Computed values

With r²SCAN, we obtain for hexagonal HfCo7 in No. 187 a lowest optical phonon at the zone centre (negative if imaginary) of -246.9 cm⁻¹.
Calculations on SrCa3Ir2Ag2N2 in Fmmm with vdW-DF2 yield a lowest optical phonon at the zone centre (negative if imaginary) of 33.64 cm⁻¹.
With SevenNet-l3i5 (machine-learned potential), we obtain for Ba3Tb2O5Cl2 in I4/mmm a lowest optical phonon at the zone centre (negative if imaginary) of -61.02 cm⁻¹.
Calculations on CaAu5Ga2 in Immm with PBEsol yield a lowest optical phonon at the zone centre (negative if imaginary) of 25.58 cm⁻¹.
With r²SCAN, we obtain for AlB2-type vanadium diboride in No. 191 (-0.8% biaxial strain in the (0001) plane) a lowest optical phonon at the zone centre (negative if imaginary) of 485.8 cm⁻¹.
With PET-OMAD-S (machine-learned potential), we obtain for orthorhombic Pb3Si6C in No. 44 a lowest optical phonon at the zone centre (negative if imaginary) of 28.03 cm⁻¹.
Calculations on Na2CdSiS4 in I-42m with r²SCAN yield a lowest optical phonon at the zone centre (negative if imaginary) of 62.58 cm⁻¹.
Calculations on tetragonal MgSc2Fe in No. 123 (-1% biaxial strain in the (001) plane) with SevenNet-0 (machine-learned potential) yield a lowest optical phonon at the zone centre (negative if imaginary) of 52.85 cm⁻¹.
Calculations on orthorhombic indium tungstate with PBEsol yield a lowest optical phonon at the zone centre (negative if imaginary) of 12.81 cm⁻¹.
With PET-OMAD-S (machine-learned potential), we obtain for tetragonal Pb4SnSTe4 in No. 139 a lowest optical phonon at the zone centre (negative if imaginary) of -122.7 cm⁻¹.
With PET-MAD-S 1.6 (machine-learned potential), we obtain for GaBSi4As2 in I-4 a lowest optical phonon at the zone centre (negative if imaginary) of 134.3 cm⁻¹.
Calculations on hexagonal ScInO3 in No. 194 with PBEsol yield a lowest optical phonon at the zone centre (negative if imaginary) of 69.32 cm⁻¹, a mean electronic relative permittivity of 4.681, a long-wavelength refractive index (mean over directions) of 2.163 and a birefringence (extraordinary less ordinary index) of -0.015.